AsFeO3 (R3m); PBE; unit-cell edge length a 5.587 Å; lattice constant c 7.390 Å